DFT results

| formula | space group | system | method | remark | result |
|---|---|---|---|---|---|
| MgHfZn2 | Fm-3m | (110) surface, 6.9 Å film | r²SCAN | - | density of states within about 0.2 eV of the Fermi energy 0.501 states/eV per atom |
| Ga3RhLa | No. 107 | (100)-oriented surface, slab thickness = 8.6 Å | SCAN+rVV10 | - | density of states within about 0.2 eV of the Fermi energy 0.559 states/eV per atom |
| NiScMg | No. 123 | (110)-oriented surface, slab thickness = 4.5 Å | HSEsol | - | density of states within about 0.2 eV of the Fermi energy 0.565 states/eV per atom |
| AlFeMnNb | No. 216 | - | r2SCAN+SOC | - | density of states within about 0.2 eV of the Fermi energy 0.757 states/eV per atom; max. atomic spin moment m_s 3.061 μ_B; magnitude of the largest atomic orbital magnetic moment 0.041 μ_B |
| SnPtU | No. 189 | (10-10)-oriented surface, slab thickness = 6.3 Å | BLYP+SOC | - | density of states within about 0.2 eV of the Fermi energy 1.979 states/eV per atom; max. atomic spin moment m_s 2.247 μ_B; magnitude of the largest atomic orbital magnetic moment 2.635 μ_B |
| Ga2Pd2PtRh | No. 26 | (110)-oriented surface, slab thickness = 7.2 Å | GGA-PBEsol | - | density of states within about 0.2 eV of the Fermi energy 0.599 states/eV per atom |
| BaMg | - | (101) film, about 12 Å thick | HSEsol+SOC | - | density of states within about 0.2 eV of the Fermi energy 0.818 states/eV per atom |
| AlZn2Cu5 | No. 139 | - | GGA-PBEsol | - | density of states within about 0.2 eV of the Fermi energy 0.270 states/eV per atom |
| Co3Ru2 | - | (001)-oriented slab, film thickness ~13 Å, {110}-oriented with respect to the parent cubic axes | GGA-PBEsol | - | density of states within about 0.2 eV of the Fermi energy 1.498 states/eV per atom; DOS spin polarization near E_F -16.27 %; max. atomic spin moment m_s 1.462 μ_B |
| Rh2Cr | No. 63 | - | LDA | - | density of states within about 0.2 eV of the Fermi energy 0.895 states/eV per atom |
| GaSrSi | No. 187 | (11-20)-oriented surface, slab thickness = 16.6 Å | r²SCAN | - | density of states within about 0.2 eV of the Fermi energy 0.306 states/eV per atom |
| SnPd2Ti2 | No. 166 | - | WC | - | density of states within about 0.2 eV of the Fermi energy 0.871 states/eV per atom; DOS spin polarization near E_F 44.87 %; max. atomic spin moment m_s 0.524 μ_B |
| Ta2CoSi2 | C2/m | (100) surface, 12.6 Å film | GGA-PBEsol | - | density of states within about 0.2 eV of the Fermi energy 0.618 states/eV per atom |
| Ni2CoVSi5 | No. 44 | - | vdW-DF3-opt2 | - | density of states within about 0.2 eV of the Fermi energy 0.370 states/eV per atom |
| W6Ta5Ti | No. 71 | (001)-oriented surface, slab thickness = 20.3 Å | r2SCAN+SOC | - | density of states within about 0.2 eV of the Fermi energy 0.954 states/eV per atom |
| SnRu5Ti4 | No. 123 | - | HISS | - | density of states within about 0.2 eV of the Fermi energy 0.093 states/eV per atom |
| Ni2TaMg | No. 123 | (110)-oriented surface, slab thickness = 6.5 Å | GGA-PBEsol | - | density of states within about 0.2 eV of the Fermi energy 0.699 states/eV per atom |
| AgBa2O4 | No. 139 | (001)-oriented surface, slab thickness = 19.3 Å | HSE12s | - | density of states within about 0.2 eV of the Fermi energy 0.060 states/eV per atom |
| Ti3Te2 | No. 139 | atomically thin sheet, 1-layer slab | rVV10 | - | density of states within about 0.2 eV of the Fermi energy 1.015 states/eV per atom |
| Al6CuPt3 | No. 156 | (11-20)-oriented surface, slab thickness = 4.2 Å | optB88-vdW | doubtful | density of states within about 0.2 eV of the Fermi energy 0.430 states/eV per atom |
| Al6ZrSc2 | No. 191 | (10-10)-oriented surface, slab thickness = 6.6 Å | SG4 | - | density of states within about 0.2 eV of the Fermi energy 0.625 states/eV per atom |
| Ni3Pd4Co | No. 156 | (11-20)-oriented surface, slab thickness = 6.6 Å | r²SCAN | - | density of states within about 0.2 eV of the Fermi energy 0.991 states/eV per atom; DOS spin polarization near E_F -63.53 %; max. atomic spin moment m_s 2.194 μ_B |
| Rh3CoGa4 | P4/mmm | - | GGA-PBEsol | - | density of states within about 0.2 eV of the Fermi energy 0.361 states/eV per atom; DOS spin polarization near E_F 11.73 %; VRH shear modulus G 81.04 GPa; polycrystalline Young's modulus (Hill) 215.0 GPa; elastic constant C11 294.0 GPa; elastic constant C12 166.2 GPa |
| AgAu4Ni | No. 123 | - | HSEsol | - | density of states within about 0.2 eV of the Fermi energy 0.283 states/eV per atom |
| AlAg4La5 | No. 123 | (101)-oriented surface, slab thickness = 11.0 Å | HSE | - | density of states within about 0.2 eV of the Fermi energy 0.712 states/eV per atom |
| Zr3VTe8 | R-3m | sheet, 2 layers | HISS | - | density of states within about 0.2 eV of the Fermi energy 0.168 states/eV per atom; DOS spin polarization near E_F 13.52 %; max. atomic spin moment m_s 2.093 μ_B |
| GaRu2W | No. 123 | - | TM | - | density of states within about 0.2 eV of the Fermi energy 0.591 states/eV per atom; average Fermi velocity 4.870 10⁵ m/s |
| TiZrSi | No. 139 | (001)-oriented surface, slab thickness = 22.0 Å | HSE12s | - | density of states within about 0.2 eV of the Fermi energy 0.810 states/eV per atom |
| PtRh2V | No. 40 | - | HISS | - | density of states within about 0.2 eV of the Fermi energy 0.532 states/eV per atom |
| vanadium | No. 227 | - | TM | - | density of states within about 0.2 eV of the Fermi energy 1.490 states/eV per atom |
| IrCo | R-3m | (10-11) surface, 4.5 Å film | HSE12 | doubtful: the cells may be in different spin or electronic states, so their differences needn't come from the stated change | density of states within about 0.2 eV of the Fermi energy 0.363 states/eV per atom; DOS spin polarization near E_F -2.70 %; max. atomic spin moment m_s 2.328 μ_B |
| cobalt diselenide | No. 12 | (100)-oriented surface, slab thickness = 8.8 Å | LDA | - | density of states within about 0.2 eV of the Fermi energy 0.698 states/eV per atom |